First-principles data

Crystal & Space group & System & Theory & Remark & Result \\
\hline
L12 HfPt$_3$ & Pm$\bar{3}$m & under biaxial strain of -2.25% in the (001) plane & SevenNet-0 (machine-learned potential) & - & energy difference ΔE with respect to the unstrained lattice 12.88 meV per atom; mean in-plane stress (negative in compression) -5.875 GPa \\
Mg$_2$CdHgS$_2$Se$_2$ & Pmm2 & (010) biaxial strain, ε$_∥$ = +3%, ε$_⊥$ = 0 & GGA-PBEsol & - & energy difference ΔE with respect to the unstrained lattice 16.25 meV per atom; mean in-plane stress (negative in compression) 3.219 GPa \\
Ga$_3$Al$_2$N$_4$P & Cm & under biaxial strain of -1% in the (010) plane & GGA-PBEsol & - & energy difference ΔE with respect to the unstrained lattice 2.708 meV per atom; mean in-plane stress (negative in compression) -3.535 GPa \\
ordered Ga$_{0.2}$Al$_{0.8}$P & I$\bar{4}$ & (001) biaxial strain, ε$_∥$ = +1.6%, ε$_⊥$ = 0 & GGA-PBEsol & - & energy difference ΔE with respect to the unstrained lattice 5.988 meV per atom; mean in-plane stress (negative in compression) 2.910 GPa \\
CaCo$_2$SiSb & I4mm & under biaxial strain of +2.4% in the (001) plane & MACE-MPA-0 (machine-learned potential) & - & energy difference ΔE with respect to the unstrained lattice 7.771 meV per atom; mean in-plane stress (negative in compression) 2.974 GPa \\
rock-salt tin selenide & Fm$\bar{3}$m & uniaxially strained by +2.4% along [110] & r²SCAN & - & energy difference ΔE with respect to the unstrained lattice 2.908 meV per atom; σ$_{uniaxial}$ (tensile > 0) 1.449 GPa \\
ordered Sn$_{0.6}$Si$_{0.3}$Ge$_{0.1}$ & R3m & uniaxially strained by -1% along [11$\bar{2}$0] & r2SCANh & - & energy difference ΔE with respect to the unstrained lattice 0.991 meV per atom; σ$_{uniaxial}$ (tensile > 0) -1.087 GPa \\
orthorhombic magnesium silicon nitride & - & ε = +2.4% along [100], all other strain components zero & GGA-PBEsol & - & energy difference ΔE with respect to the unstrained lattice 5.793 meV per atom; σ$_{uniaxial}$ (tensile > 0) 7.176 GPa \\
L12 FePt$_3$ & - & uniaxially strained by +3% along [110] & MACE-MPA-0 (machine-learned potential) & not the ground state & energy difference ΔE with respect to the unstrained lattice 9.486 meV per atom; σ$_{uniaxial}$ (tensile > 0) 6.221 GPa \\
KTaO3 & Pm-3m & +0.5% uniaxial strain along [110] & r²SCAN & - & energy difference ΔE with respect to the unstrained lattice 0.247 meV per atom; σ$_{uniaxial}$ (tensile > 0) 1.511 GPa \\
ordered Mg$_{0.6}$Zn$_{0.4}$Se & I$\bar{4}$m2 & uniaxially strained by +3% along [110] & optB88-vdW & - & energy difference ΔE with respect to the unstrained lattice 2.548 meV per atom; σ$_{uniaxial}$ (tensile > 0) 1.089 GPa \\
CsLiCu2Br4 & I222 & +0.5% uniaxial strain along [100] & MACE-MPA-0+D3(BJ) (machine-learned potential) & - & energy difference ΔE with respect to the unstrained lattice 0.042 meV per atom; σ$_{uniaxial}$ (tensile > 0) 0.084 GPa \\